{"formula": "gas-phase dissociation GaMe2(PH3) → GaMe(PH3) + CH3", "xc": "B2GP-PLYP-D3(BJ)//ωB97X-D3(BJ)", "remark": "not checked against measurements", "bond dissociation energy at 0 K [eV]": 1.54}
{"formula": "CF3S + H channel of gas-phase CF3SH dissociation", "case": "parent molecule: trifluoromethanethiol", "xc": "r²SCAN-D4//ωB97X-D3(BJ)", "remark": "not checked against measurements", "bond dissociation energy at 0 K [eV]": 3.74}